Simulation summary

| Formula | Space group | Case | Method | Remark | Result |
|---|---|---|---|---|---|
| Cu3VSe2S2 | Cmm2 | +1.2% biaxial strain in the (010) plane | PET-OMAD-S+D3(BJ) (machine-learned potential) | - | volume 19 Å³/atom |
| YSc2AlN4 | R-3m | - | LDA | doubtful: it includes the strain energy of another functional's geometry | formation energy -2.0 eV/atom |
| Te2MoO9 | P-3m1 | at 15 GPa | PBE | - | volume 13 Å³/atom |
| Mo3VS7Se | P3m1 | biaxially strained by -1% in the (0001) plane | HSE06 | - | largest spin moment on one atom 1.140 μB |
| skutterudite LaRu4P12 | - | biaxially strained by -2.4% in the (111) plane | PET-OMAD-S (machine-learned potential) | - | volume 15 Å³/atom |
| Ta4Ru2N3 | C2/m | biaxially strained by -0.75% in the (001) plane | r2SCAN | - | volume 13 Å³/atom |
| ZrMg2 | Fd-3m | cell parameters taken from CeMg2 | PBE | - | density of states within about 0.2 eV of the Fermi level 1.901 states/eV per atom |
| MnP-type WP | Pnma | - | PBE | - | longest distance from W to its first shell of neighbours 2.559 Å |
| NaLaHf2O6 | I-42m | - | PBE | - | calculated smallest direct gap 4.199 eV |
| MgZnO2 | P3m1 | +1% biaxial strain in the (10-10) plane | PBE | - | volume 12 Å³/atom |
| ordered Ge0.75Si0.25 | R-3m | - | PBEsol | - | calculated band gap 0.2 eV |
| WTi3Si4 | Pm | - | r2SCAN | - | formation energy -0.6 eV/atom |
| InGaSb2 | P3m1 | - | LDA | - | bulk modulus 50 GPa |
| ZrFeSi2 | Immm | - | PBE | - | volume 14 Å³/atom |
| CuSnO2 | - | two-dimensional structure, isotropic in-plane strain of +1.5% | PW91 | doubtful | density of states within about 0.2 eV of the Fermi level 0.269 states/eV per atom |
| half-Heusler LuNiSb | F-43m | +3.6% biaxial strain in the (111) plane, other dimensions held | MACE-MPA-0 (machine-learned potential) | - | energy relative to the unstrained cell 36.79 meV/atom; mean in-plane stress, positive in tension 7.244 GPa |